Calculated properties

Crystal	Symmetry	System	Theory	Work function [eV]
tetragonal Sc3Ag4	I4/mmm	(101) surface plane, terminated by Ag over Sc	DFT (r2SCAN)	3.58
V5Si3	I4/mcm	(110) surface, ending in 2 V over Si	DFT (r2SCAN)	4.04
orthorhombic MgTi3Zn4	Pmmm	(010) surface plane, terminated by MgTiZn2 over Ti2Zn2	DFT (r2SCAN)	4.07
monoclinic Y4PdPt3	Pm	(100) surface plane, terminated by YPt over YPt, Y and Pt	DFT (r2SCAN)	3.21
Ruddlesden–Popper Sr4V3O10	-	(103) surface plane, terminated by SrO over O	DFT (r2SCAN)	2.24
tetragonal CaSnP	P4/nmm	(100) surface plane, terminated by CaSnP over CaSnP	r2SCAN+rVV10	3.81
Fe2Al3Si3	P21/c	(001) surface, ending in 2 Al over Fe2Si	DFT (r2SCAN)	4.35
cubic ZrMn4Al	F-43m	(110) surface plane, terminated by half a layer of Mn over ZrMn2Al	DFT (r2SCAN)	3.87